Simulation summary

| compound | symmetry | system | theory | remark | result | expt. |
|---|---|---|---|---|---|---|
| Li5Al4 | P-3m1, trigonal | (10-10) surface, 15.4 Å thick film | PBE | doubtful: it includes the strain energy of another functional's geometry | E_surf 1.01 J/m2 | - |
| CdGeSn4S3Se3 | P2/m, monoclinic | - | PBEsol | - | heat of formation -0.40 eV per atom | - |
| In2CS | R3m, rhombohedral | (11-20) surface, 5.8 Å thick film | LDA | - | theoretical band gap 0.32 eV | - |
| ordered AlTe0.5Se0.5 | - | As_Te (site 3 of 3) in a sheet, 16.7% As-doped | HSE03 | - | theoretical width of the largest electronic gap close to EF 1.253 eV; theoretical HOMO-LUMO gap 0.639 eV; total magnetization of the cell 1 μ_B; largest atomic spin magnetic moment 0.275 μ_B | - |
| AuAlGa | F-43m, cubic | (110) surface, 4.3 Å thick film | PET-MAD-S 1.6 (machine-learned potential) | - | E_surf 1.06 J/m2 | - |
| ordered Cd0.75Hg0.25Te | Cm, monoclinic | - | PBEsol | - | minimum interatomic distance 2.814 angstrom | - |
| ordered W0.5Mo0.5N | P3m1, trigonal | Sb_Mo, 11.1% Sb-doped | PBE | - | density of electronic states g(E) within roughly 0.4 eV on either side of the Fermi level 0.562 states/eV per atom | - |
| Sr5CdO6 | Pmmm | neutral Sr vacancy (site 1 of 3), 24-atom cell | PBEsol | - | average nearest-neighbor outward relaxation at the defect site 0.154 angstrom; largest host-atom relaxation distance 0.234 angstrom | - |
| NbMoSe4 | P-6m2, hexagonal | neutral Se_Nb, 24-atom cell, chemical potentials of the pure elements | SevenNet-l3i5 (machine-learned potential) | doubtful: it includes the strain energy of another functional's geometry | ΔEf 4.26 eV | - |
| GeSe2O6 | P21/c | - | RPBE | - | cell volume per atom 15.4 Å3/atom | - |
| Ga2AlP2As | Cm, monoclinic | (010) surface, 3.9 Å thick film | PET-MAD-S 1.6 (machine-learned potential) | - | E_surf 0.69 J/m2 | - |
| ordered CdS0.75Se0.25 | Amm2, orthorhombic | As_Se, substitution level 1/4 | PBE | - | total magnetization of the cell 0.926 μ_B; largest atomic spin magnetic moment 0.216 μ_B | - |
| ordered AlAs0.25P0.75 | Cm, monoclinic | - | PBEsol | - | theoretical band gap 1.69 eV | - |
| PdNiGeSi | Pmn2_1, orthorhombic | - | PBE | - | density of electronic states g(E) within roughly 0.4 eV on either side of the Fermi level 0.297 states/eV per atom | - |
| ScN | - | (001) film, about 11 Å thick | revPBE | doubtful | electron work function 3.40 eV | - |
| ordered Sn0.2Si0.8C | P3m1, trigonal | B_C (site 3 of 5), substitution level 1/20 | PBEsol | doubtful | ΔE_sub 1.70 eV | - |
| MnBi | P63/mmc | Sb substituting for Bi, 25% Sb | LDA | - | a-axis length 4.073 angstrom; c-axis length 5.444 angstrom; mean distance between the dopant and its 6 nearest neighbours 2.673 angstrom; volume change per atom -3.981 % | - |
| NbWS2Se2 | P-6m2, hexagonal | - | LDA | doubtful | density of electronic states g(E) within roughly 0.4 eV on either side of the Fermi level 0.411 states/eV per atom | - |
| PbF2 | Fm-3m | (111) surface, 13.6 Å film | optB88-vdW | - | theoretical band gap 4.26 eV | bulk PbF2 (CaF2 type, Fm-3m): band gap 5.0 eV (approximate) |
| Ge3Si2C | P3m1, trigonal | Ga_Si (next to 4 Ge), substitution level 1/8 | LAK | - | density of electronic states g(E) within roughly 0.4 eV on either side of the Fermi level 0.114 states/eV per atom | - |
| NaTiWO4 | P3m1, trigonal | 2D sheet, 1L | LDA | doubtful | electron work function 6.93 eV | - |
| MoB4 | Immm | neutral B vacancy, 25-atom cell | LDA | doubtful: the average over energy may be far from the value at the Fermi level itself, and can even change the other way | density of electronic states g(E) within roughly 0.4 eV on either side of the Fermi level 0.234 states/eV per atom | - |
| ordered Cd0.75Zn0.25Te | Amm2, orthorhombic | neutral Cd_Zn, 32-atom supercell | HSE06@PBE | - | theoretical width of the largest electronic gap close to EF 1.411 eV; theoretical HOMO-LUMO gap 1.411 eV | - |
| K4Na2MnCl8 | I4/mmm | - | PBEsol | - | cell volume per atom 28.8 Å3/atom | - |